[r²SCAN+rVV10, from the optical spectrum] orthorhombic Mn2LuPbTe8 (space group No. 38): plasma frequency ωp of the free electrons = 4.56 eV
[the static χ⁽²⁾, static, by perturbation theory] orthorhombic MgXe2F16As2 (space group No. 55): largest static nonlinear optical coefficient d for parallel polarisations = 0.00 pm/V, static Kurtz–Perry effective NLO coefficient dKP = 0.00 pm/V
[r²SCAN+rVV10] K2AgAu (space group Pmma): ΔHf = -0.07 eV atom⁻¹
[DFT (r2SCAN)] HfTiNb2 (space group F-43m), (310) surface: E_vac − EF = 3.56 eV
[HSEsol] triclinic AlHg4Tl2Cl9 (space group No. 1) (remark: without LO-TO splitting): maximum zone-center phonon frequency (no LO-TO splitting) = 513 cm^-1
[r²SCAN+U] Y2Cr2O7 (space group I41/a): crystal density = 5.32 g/cm3, energy relative to the most stable decomposition products = 38 meV/atom
[r²SCAN+rVV10] monoclinic MgAg2GeTe4 (space group No. 7): modulus of elasticity in shear = 13 GPa, modulus of elasticity = 36 GPa
[DFT (r2SCAN)] monoclinic Al19Ga5Fe7 (space group No. 6), (1 0 0) face, non-spin-polarized: surface energy = 1.50 J m⁻²
[r²SCAN+rVV10] Nb3Ir4In2Sb3 (space group P-43m), (110) surface: surface energy = 2.19 J m⁻²
[hybrid DFT (HSE06)] orthorhombic strontium tellurite (SrTeO3) (space group No. 61): calculated bandgap = 4.53 eV
[DFT (r2SCAN)] tetragonal CoFe5B2 (space group No. 119): magnetic moment per atom = 1.82 μ_B/atom
[hybrid DFT (HSE06)] monoclinic yttrium oxytelluride (Y2O2Te) (space group No. 15): calculated bandgap = 2.18 eV